1. Ba3Si2B6O16 (space group P-1): G₀W₀@r²SCAN calculated excess of the least direct gap over the band gap by G0W0, before the exciton 0.09 eV
2. tetragonal ordered Mg0.5Cd0.5Se (space group I-42d): G₀W₀@r²SCAN calculated excess of the least direct gap over the band gap by G0W0, before the exciton 0.00 eV
3. fergusonite YNbO4 (space group C2/c): G₀W₀@r²SCAN calculated excess of the least direct gap over the band gap by G0W0, before the exciton 0.13 eV
4. rhombohedral ScGaAl2O6 (space group R3): G₀W₀@r²SCAN calculated excess of the least direct gap over the band gap by G0W0, before the exciton 0.00 eV
5. alpha-NbO2 (space group I4_1/a): G₀W₀@r²SCAN calculated excess of the least direct gap over the band gap by G0W0, before the exciton 0.14 eV
6. cubic Cs6CdBr6Cl2 (space group Fm-3m): G₀W₀@r²SCAN calculated excess of the least direct gap over the band gap by G0W0, before the exciton 0.04 eV
7. cubic SiO2 (space group Ia-3): G₀W₀@r²SCAN calculated excess of the least direct gap over the band gap by G0W0, before the exciton 0.10 eV
8. orthorhombic BaSbF5 (space group Pbcm): G₀W₀@r²SCAN calculated excess of the least direct gap over the band gap by G0W0, before the exciton 0.24 eV
9. triclinic C28H2O10N28S4 (space group P-1): G₀W₀@r²SCAN calculated excess of the least direct gap over the band gap by G0W0, before the exciton 0.05 eV
10. orthorhombic CaBe(CO3)2 (space group C222_1): G₀W₀@r²SCAN calculated excess of the least direct gap over the band gap by G0W0, before the exciton 0.14 eV
11. trigonal Mg3Si4(BF4)6F16 (space group P-3): G₀W₀@r²SCAN calculated excess of the least direct gap over the band gap by G0W0, before the exciton 0.03 eV
12. Ba2PdHfO6 (space group Fm-3m): G₀W₀@r²SCAN calculated excess of the least direct gap over the band gap by G0W0, before the exciton 0.00 eV
13. HgGaF5 (space group C2/c): G₀W₀@r²SCAN calculated excess of the least direct gap over the band gap by G0W0, before the exciton 0.11 eV
14. monoclinic KBe5Al4B11O28 (space group P2): G₀W₀@r²SCAN calculated excess of the least direct gap over the band gap by G0W0, before the exciton 0.02 eV
15. LiBC2O6 (space group C2): G₀W₀@r²SCAN calculated excess of the least direct gap over the band gap by G0W0, before the exciton 0.48 eV
16. orthorhombic MgBO2F (space group Pbca): G₀W₀@r²SCAN calculated excess of the least direct gap over the band gap by G0W0, before the exciton 0.26 eV
17. C16H2O6N16Se18S2 (space group P-1): G₀W₀@r²SCAN calculated excess of the least direct gap over the band gap by G0W0, before the exciton 0.00 eV
18. triclinic Rb2B4O7 (space group P-1): G₀W₀@r²SCAN calculated excess of the least direct gap over the band gap by G0W0, before the exciton 0.05 eV
19. CsMgF3 (space group Pm-3m): G₀W₀@r²SCAN calculated excess of the least direct gap over the band gap by G0W0, before the exciton 0.00 eV
20. orthorhombic ScMoO4F (space group Pnma): G₀W₀@r²SCAN calculated excess of the least direct gap over the band gap by G0W0, before the exciton 0.00 eV
21. monoclinic AlMoO4F (space group C2/c): G₀W₀@r²SCAN calculated excess of the least direct gap over the band gap by G0W0, before the exciton 0.12 eV
22. orthorhombic MgZr2O5 (space group Cmcm): G₀W₀@r²SCAN calculated excess of the least direct gap over the band gap by G0W0, before the exciton 0.12 eV
23. orthorhombic Ba2GeS4 (space group Pnma): G₀W₀@r²SCAN calculated excess of the least direct gap over the band gap by G0W0, before the exciton 0.00 eV
24. Cd2Sb2O7 (space group Fd-3m): G₀W₀@r²SCAN calculated excess of the least direct gap over the band gap by G0W0, before the exciton 0.14 eV